First-principles data

We ran DFT (r2SCAN) on Au6 In1 Y2 [I4/mmm, tetragonal] and found that its rms electron velocity at the Fermi level is 7.95 10⁵ m/s, its plasma frequency ωp along a is 5.79 eV, its plasma frequency along the b axis is 5.79 eV and its plasma frequency along the c axis is 3.54 eV.
We ran DFT (r2SCAN) on B5 Th1 Y1 [Pnma, orthorhombic] and found that its E_form is -0.62 eV/atom.